Task: estimate the MACE-MPA-0 (machine-learned potential) result for the (110) surface of TiFeCoGa (F-43m) (8.1 Å film).
Answer: specific surface energy 2.15 J/m^2

Task: estimate the DFT-r2SCAN result for cesium vanadium bromide (Cs2VBr6) (Fm-3m).
Answer: max. atomic spin moment ms 1.204 μB

Q: What does PBE0@PBE give for a two-dimensional crystal of 2H-cadmium(II) iodide (1 monolayer)?
A: The ionisation energy is 7.31 eV.

Task: estimate the DFT-PBEsol result for Al3BAs4 (Cm).
Answer: Debye temperature from elastic wave velocities 417.7 K